Simulation summary

CuFeS2 (copper iron sulfide) (space group #122) by HSE06 → Λ50 at room temperature (phonon BTE, HSE06) 221.5 nm, proportion of heat-carrying phonon scattering due to 4-phonon interactions at room temperature (Peierls-Boltzmann equation, HSE06 hybrid functional) 22.0 %